Simulation summary

crystal, space group, theory, formation energy [eV per atom]
ZrCrAl4, "Pmma, no. 51", r2SCAN meta-GGA, -0.18
RbKAs3, "Fmmm, no. 69", r²SCAN+rVV10, -0.53
AgBiO(AsO4), "C2/c, no. 15", r2SCAN meta-GGA, -1.02
BaMgAlSi2, "I-4m2, no. 119", r2SCAN meta-GGA, -0.33
Sr2MgRh4Sb3, "P-4m2, no. 115", r2SCAN meta-GGA, -0.77
HgGa2Te3Se, "P1, no. 1", r²SCAN+rVV10, -0.40
KHg2InBr8, "P-1, no. 2", r²SCAN+rVV10, -0.91
La5Pt2Al3, "Cmcm, no. 63", r2SCAN meta-GGA, -0.75
Ba2Pt4In3Sn, "P-4m2, no. 115", r2SCAN meta-GGA, -0.81
RuI2Cl2, Cmmm, r²SCAN+rVV10, -0.46
FeIr2Zn, "C2/m, no. 12", r2SCAN meta-GGA, -0.16
CaAg4Al8, "I4/mmm, no. 139", r2SCAN meta-GGA, -0.13
HfPdSi, "P21/m, no. 11", r2SCAN meta-GGA, -0.97
Zr2Co3Ni4, "Fmmm, no. 69", r2SCAN meta-GGA, -0.32
Li3Ca2NpS6, "C2/m, no. 12", r2SCAN meta-GGA, -1.83
La4IrTe3, P2/c, r²SCAN+rVV10, -1.59
CeNi2Si2, "I4/mmm, no. 139", r2SCAN meta-GGA, -0.81
LaZn3As3, "P63/mmc, no. 194", r2SCAN meta-GGA, -0.71
Y4UP5, "Immm, no. 71", r2SCAN meta-GGA, -1.77
Mo2Ru5GaB2, P4/mbm, r2SCAN meta-GGA, -0.33
Bi8S9, "R-3m, no. 166", r²SCAN+rVV10, -0.36
Ba2Ag3Zn4Ga, P-4m2, r2SCAN meta-GGA, -0.23
C16H15IN2, "P-1, no. 2", r²SCAN+rVV10, -0.03
SrNi4Sn2, "I4/mcm, no. 140", r2SCAN meta-GGA, -0.29
Rb2PoS3, "P21/c, no. 14", r²SCAN+rVV10, -0.85
La2Pt8Ge, "Amm2, no. 38", r2SCAN meta-GGA, -0.95
Tl2Pb2InBr7, "Imm2, no. 44", r²SCAN+rVV10, -0.88
TiTaNb3, "C2/m, no. 12", r2SCAN meta-GGA, 0.02
PtBiAs, P213, r2SCAN meta-GGA, -0.38
C24H36N2O4S2, "P-1, no. 2", r²SCAN+rVV10, -0.19
Y2Fe2B2CN, "P4mm, no. 99", r2SCAN meta-GGA, -0.75
CuC10N2H6Br6, P-1, r²SCAN+rVV10, -0.01